First-principles data

Calculations on the reaction AsH3(g) → AsH2* + H* (dissociative adsorption) at the two atoms of one dimer (bare Si and bare Si) on Br-terminated Si(001)-(2×1) except at the reaction site (2.36 nm² supercell) with HSE06-D3(BJ)//r2SCAN+rVV10 with a CCSD(T) cluster correction (remark: not checked against measurements) yield a binding energy before reaction (negative if bound) of -1.21 eV and a reaction energy relative to the separated reactants of -2.67 eV.
With r2SCAN+rVV10, we obtain for the etch step (*O)2SiCl2 + HF(g) → (*O)SiCl2F + *OH (HF breaking the Si-O back bond; once the site has reacted with 1 HCl) on low-cristobalite SiO2(101) carrying 4.9 single silanol (≡Si–OH) sites per nm² (cell area 1.63 nm²) (remark: not checked against measurements) a binding energy of the reactant to the surface (negative if bound) of -0.64 eV, a reaction energy from separated reactants to product of -0.05 eV and a reaction energy at the most favourable site found (product relative to separated reactants) of -0.55 eV.